DFT results

| Crystal | Symmetry | Case | Functional | Remark | Result |
|---|---|---|---|---|---|
| monoclinic ZrV2Te6 | C2/m | two-dimensional crystal, layer number N = 1 | rVV10 | doubtful: the cells may differ in a second way, such as a distortion that only some of them made, so their differences needn't come from the stated change | magnetization M 0.30 μB/atom |
| MoRh3Al2 | P4/mmm | (110) surface, 6.1 Å film | r2SCAN+rVV10 | - | surface energy σ 2.72 J/m² |
| rhombohedral AlSnS2 | R-3m | S_{Al}[0], supercell size: 28 atoms | LDA | - | DOS within ~0.4 eV of EF 0.161 states/eV per atom |
| chalcopyrite ZnGeAs2 | I-42d | Be_{Zn}, 1 out of 8 | r2SCAN | - | cell length a 5.646 Å; lattice constant c 11.15 Å; average of the 4 shortest interatomic distances from the doping site 2.315 Å; volume change per atom -1.501 % |
| Cs3GeF7 | P4/mbm | neutral Cs interstitial, 44-atom cell, from the pure elements | r2SCAN+D3(BJ) | doubtful: it includes the strain energy of another functional's geometry | E_form 2.16 eV |
| HfSn2PtS8 | P3m1 | - | PBEsol | - | computed widest band gap in the vicinity of the Fermi level 0.708 eV; computed gap between the highest occupied and lowest unoccupied levels 0.708 eV |
| NbCuAl2 | P4/mmm | - | r2SCAN | - | cell length a 3.961 Å; lattice constant c 3.764 Å |
| Bi2Sb2Ga2Te9 | C2/m | - | PET-OMat-S (machine-learned potential) | doubtful: it includes the strain energy of another functional's geometry | formation energy per atom -0.16 eV atom⁻¹ |
| Au8ZnAl2 | P-1 | (001) surface, 19.8 Å film | SOGGA | doubtful: it includes the strain energy of another functional's geometry | surface energy σ 1.23 J/m² |
| SrRh2Bi2 | P21/m | (010) surface, 9.5 Å film | PBEsol | - | surface energy σ 0.75 J/m² |
| LaCuCoP2 | I-4m2 | (100) surface, 5.9 Å film | PBEsol+DMFT | - | maximum PM-phase persistent d-shell moment 0.446 Bohr magnetons; largest instantaneous d-shell moment m_inst 1.455 Bohr magnetons; effective mass enhancement 1.232 |
| HfIrGe | P63mc | - | PET-OMat-S (machine-learned potential) | - | cell volume per atom 17.4 A^3/atom |
| tetragonal Rh5AgIn4 | P4/mmm | - | PET-MAD-S 1.6 (machine-learned potential) | - | cell volume per atom 16.3 A^3/atom |
| tetragonal CsReO4 (001) | I4_1/amd | film thickness 14.7 Å | PBEsol | - | surface energy σ 0.12 J/m² |
| monoclinic TaV5C6 (010) | C2/m | film thickness 4.4 Å | PBEsol | - | DOS within ~0.2 eV of EF 0.676 states/eV per atom |
| trigonal ScIn2N3 (11-20) | P3m1 | film thickness 7.0 Å | PBEsol | - | IP 4.67 eV |
| orthorhombic In4N2AsSb | Pmm2 | - | HSE06 | - | DOS within ~0.4 eV of EF 0.141 states/eV per atom |
| tetragonal La14AlSn | P4/mmm | Va_{La}[0] (site 2 of 5), supercell size: 32 atoms | r2SCAN | - | DOS within ~0.4 eV of EF 1.343 states/eV per atom |
| AgSn2Bi | P21/m | In substituting for Sn, 1 in 12 | HSE06 | - | DOS within ~0.4 eV of EF 0.407 states/eV per atom |
| tetragonal YPd2Ge2 (100) | I4/mmm | film thickness 4.2 Å | PBEsol | - | work function φ 4.50 eV |
| monoclinic GaTaO4 | C2/m | - | PBEsol | - | formation energy per atom -2.48 eV atom⁻¹ |
| monoclinic ordered In0.8Al0.2P0.4Sb0.6 (010) | Cm | film thickness 4.4 Å | HISS | - | IP 5.72 eV |
| rhombohedral ordered Sn0.0625Ge0.875Si0.0625 | R3m | Va_{Ge}[0] (site 1 of 14), 48-atom supercell, referenced to the pure elements | rev-vdW-DF2 | doubtful: it includes the strain energy of another functional's geometry | E_form 1.81 eV |
| triclinic W3Se4STe | P1 | - | PET-OMat-S+D3(BJ) (machine-learned potential) | - | cell volume per atom 20.5 A^3/atom |
| KZnP | - | (11-20)-oriented slab, about 10 Å thick, orientation given in the ordered crystal's axes, with rubidium in place of the outermost potassium | HISS | - | computed smallest direct gap 2.027 eV |
| rhombohedral TaW6 | R-3 | - | PET-MAD-S 1.6 (machine-learned potential) | without LO-TO splitting | maximum zone-center phonon frequency (no LO-TO splitting) 182 cm⁻¹ |
| triclinic Ca2Rh2As | P-1 | P_{As}, 1 out of 6 | PBEsol | - | DOS within ~0.4 eV of EF 0.363 states/eV per atom |
| AgAuCl4 | - | Va_{Cl}[0] (2-fold site) in a sheet, supercell size: 36 atoms | r2SCAN | - | computed widest band gap in the vicinity of the Fermi level 0.745 eV; computed gap between the highest occupied and lowest unoccupied levels 0.745 eV |
| CoTeMoO6 | P21212 | sheet, 2 layers | r2SCAN+rVV10 | not the ground state | energy of cleavage 0.56 J/m² |
| monoclinic ordered Ge0.5625Si0.4375 | Cm | Va_{Ge}[0] (site 4 of 9), Si-rich environment, 48 atoms per supercell | PET-MAD-S 1.6 (machine-learned potential) | - | E_form 3.08 eV |
| cubic YMn7O12 | Im-3 | Pt_{Mn} (4-fold site), 1 out of 14 | PBEsol | not the ground state | cell length a 7.343 Å; average of the 4 shortest interatomic distances from the doping site 1.994 Å; volume change per atom 0.985 % |
| rhombohedral K2SrSnBr6 | R3 | - | PBEsol | - | bulk modulus B0 19 GPa |